Within rVV10, C<sub>5</sub>H<sub>4</sub>N<sub>2</sub>O<sub>3</sub>Te<sub>2</sub> [#2] (remark: doubtful: the cell isn't fully relaxed) is found to have a hole mass (harmonic mean over directions) of 1.699 m_e.
Within MS2, FeCoNi<sub>2</sub> intermetallic [#25] ([001]–[100] shear strain: +2.25%) is found to have a density of states within about 0.2 eV of the Fermi level of 0.406 states/eV per atom, a spin polarisation near the Fermi level of -26.65 % and a largest spin moment on one atom of 2.934 μB.
Within r²SCAN, sodium zinc bromide (Na<sub>2</sub>ZnBr<sub>4</sub>) [#65] (-1% biaxial strain parallel to (001)) is found to have an energy relative to the unstrained cell of 0.805 meV/atom and a mean in-plane stress, positive in tension of -0.371 GPa.
Within r²SCAN, silver zinc gallium sulfide (AgZnGaS<sub>3</sub>) [#8] (+2% biaxial strain parallel to (001)) is found to have a volume of 21.2 Å³/atom.
Within r²SCAN, ZrTa3Si2C6 [P3m1] is found to have an energy of formation of -0.11 eV/atom.
lanthanum gallium oxide (LaGaO<sub>3</sub>) [#74] was studied in HSE, where its calculated band gap equals 5.22 eV. In experiments on LaGaO3 (orthorhombic perovskite, Pnma), the band gap is 4.4 eV.
Zr2Pd2InAs [I-42d] was studied in r²SCAN, where its volume equals 20.4 Å³/atom.
Within r²SCAN, Li<sub>3</sub>PdGa<sub>3</sub>Sn<sub>2</sub> intermetallic [#189] is found to have a volume of 17.7 Å³/atom.